DFT results

When CoSi in Pnma is calculated with HSE06 hybrid DFT, the lowest zone-centre optic mode frequency (negative when imaginary) is 122.3 1/cm.
We ran mBJ on Na2ThAs2 (sodium thorium arsenide) in P-3m1, trigonal and found that its directionally averaged hole effective mass (harmonic mean) is 1.209 mₑ.